DFT results

| Crystal | Case | Functional | Remark | Result |
|---|---|---|---|---|
| Al(CH3)2Br adsorbed on Al-terminated D023-ZrAl3(110) | - | detailed balance with unit sticking on optB88-vdW//rev-vdW-DF2 | the same calculation in rev-vdW-DF2 missed its lab check on binding energies; some starts fell apart, so it may be short-lived | log10 k_des (s⁻¹) at 200 °C 2.7; log10 k_des (s⁻¹) at 300 °C 5.3; log10 k_des (s⁻¹) at 400 °C 7.1 |
| Zn(C2H5)2 adsorbed on the Pt (111) facet | - | detailed balance with unit sticking on r2SCAN+rVV10//rev-vdW-DF2 | the same calculation in rev-vdW-DF2 missed its lab check on binding energies; some starts fell apart, so it may be short-lived | log10 k_des (s⁻¹) at 200 °C -3.7; log10 k_des (s⁻¹) at 300 °C -0.3; log10 k_des (s⁻¹) at 400 °C 2.1 |
| CO adsorbed on Si-terminated ZrSi2(021) (axes c < a < b) | - | detailed balance with unit sticking on r2SCAN+rVV10//rev-vdW-DF2 | the same calculation in rev-vdW-DF2 missed its lab check on binding energies | log10 k_des (s⁻¹) at 200 °C 4.3; log10 k_des (s⁻¹) at 300 °C 6.2; log10 k_des (s⁻¹) at 400 °C 7.6 |
| Rh(C2H4)2(acac) on Rh(100) | acac: acetylacetonate | detailed balance with unit sticking on optB88-vdW//rev-vdW-DF2 | the same calculation in rev-vdW-DF2 missed its lab check on binding energies | log10 k_des (s⁻¹) at 200 °C -12.1; log10 k_des (s⁻¹) at 300 °C -6.5; log10 k_des (s⁻¹) at 400 °C -2.6 |
| SiCl3F adsorbed on Si/Ti-terminated Ti5Si3(0001) | - | detailed balance with unit sticking on optB88-vdW//rev-vdW-DF2 | the same calculation in rev-vdW-DF2 missed its lab check on binding energies; the program warned about an electronic state | log10 k_des (s⁻¹) at 200 °C -8.0; log10 k_des (s⁻¹) at 300 °C -3.7; log10 k_des (s⁻¹) at 400 °C -0.8 |
| adsorbed CH3CH(CH3)NH2 on Co/Si-terminated CoSi2(110) | - | detailed balance with unit sticking on r2SCAN+rVV10//rev-vdW-DF2 | the same calculation in rev-vdW-DF2 missed its lab check on binding energies | log10 k_des (s⁻¹) at 200 °C 3.0; log10 k_des (s⁻¹) at 300 °C 5.4; log10 k_des (s⁻¹) at 400 °C 7.1 |
| Ru(chd)(CO)3 adsorbed on Ru(10-15) | chd: 1,3-cyclohexadiene | detailed balance with unit sticking on RPBE//rev-vdW-DF2 | the same calculation in rev-vdW-DF2 missed its lab check on binding energies; some starts fell apart, so it may be short-lived | log10 k_des (s⁻¹) at 200 °C -1.0; log10 k_des (s⁻¹) at 300 °C 2.6; log10 k_des (s⁻¹) at 400 °C 5.0 |
| AlCl2F adsorbed on Al-terminated Ni2Al3(10-11) | - | detailed balance with unit sticking on RPBE//rev-vdW-DF2 | the same calculation in rev-vdW-DF2 missed its lab check on binding energies | log10 k_des (s⁻¹) at 200 °C -2.7; log10 k_des (s⁻¹) at 300 °C 0.7; log10 k_des (s⁻¹) at 400 °C 3.0 |
| CH3CH(CH3)NCH2 adsorbed on Al-terminated NiAl(100) | - | detailed balance with unit sticking on RPBE//rev-vdW-DF2 | the same calculation in rev-vdW-DF2 missed its lab check on binding energies | log10 k_des (s⁻¹) at 200 °C 1.1; log10 k_des (s⁻¹) at 300 °C 4.0; log10 k_des (s⁻¹) at 400 °C 6.1 |
| CH3CH(CH3)NC(CH3)NC(CH3)CH3 adsorbed on θ-CuAl2(101) (Al/Cu-terminated) | - | detailed balance with unit sticking on rev-vdW-DF2 | this method missed its lab check on binding energies | log10 k_des (s⁻¹) at 200 °C -3.1; log10 k_des (s⁻¹) at 300 °C 1.0; log10 k_des (s⁻¹) at 400 °C 3.8 |
| Ir(C2H4)2(acac) on Ir(100) | acac: acetylacetonate | detailed balance with unit sticking on rev-vdW-DF2 | this method missed its lab check on binding energies | log10 k_des (s⁻¹) at 200 °C -18.5; log10 k_des (s⁻¹) at 300 °C -11.7; log10 k_des (s⁻¹) at 400 °C -7.1 |
| Mo(CH2CHCHCH2)3 adsorbed on the Mo (110) facet | - | detailed balance with unit sticking on optB88-vdW//rev-vdW-DF2 | the same calculation in rev-vdW-DF2 missed its lab check on binding energies; some starts fell apart, so it may be short-lived | log10 k_des (s⁻¹) at 200 °C -49.2; log10 k_des (s⁻¹) at 300 °C -37.3; log10 k_des (s⁻¹) at 400 °C -28.9 |
| Cu(hfac)(cod) adsorbed on Al/Cu-terminated η2-CuAl(001) (axes b < c < a) | cod: 1,5-cyclooctadiene, hfac: hexafluoroacetylacetonate | detailed balance with unit sticking on RPBE//rev-vdW-DF2 | the same calculation in rev-vdW-DF2 missed its lab check on binding energies; an adsorbed state has a lower form, perhaps behind a barrier; some starts fell apart, so it may be short-lived | log10 k_des (s⁻¹) at 200 °C 8.0; log10 k_des (s⁻¹) at 300 °C 10.1; log10 k_des (s⁻¹) at 400 °C 11.4 |
| chd adsorbed on Al/Ru-terminated RuAl(110) | chd: 1,3-cyclohexadiene | detailed balance with unit sticking on RPBE//rev-vdW-DF2 | the same calculation in rev-vdW-DF2 missed its lab check on binding energies | log10 k_des (s⁻¹) at 200 °C 10.6; log10 k_des (s⁻¹) at 300 °C 11.8; log10 k_des (s⁻¹) at 400 °C 12.7 |
| CH3C(CH2)NCH2 adsorbed on the NiSi (010) facet terminated by nickel and silicon (b axis shortest, c axis longest) | - | detailed balance with unit sticking on rev-vdW-DF2 | this method missed its lab check on binding energies | log10 k_des (s⁻¹) at 200 °C -16.9; log10 k_des (s⁻¹) at 300 °C -10.6; log10 k_des (s⁻¹) at 400 °C -6.2 |
| W(C6H6)2 adsorbed on the W (110) facet | - | detailed balance with unit sticking on r2SCAN+rVV10//rev-vdW-DF2 | the same calculation in rev-vdW-DF2 missed its lab check on binding energies | log10 k_des (s⁻¹) at 200 °C -7.7; log10 k_des (s⁻¹) at 400 °C -0.7 |